[r²SCAN+rVV10 on rev-vdW-DF2 geometries] adsorbate-free NiAl(110), ordered monolayer of the carboxylic acid C13H23F3O2 (R-COOH → RCOO* + ½ H2, R = 12,12,12-trifluorododecyl) (remark: this kind of calculation missed its lab check): grafting density σ with minimum energy per molecule (σ = 2.89, 3.46 or 4.33) = 4.33 molecules/nm²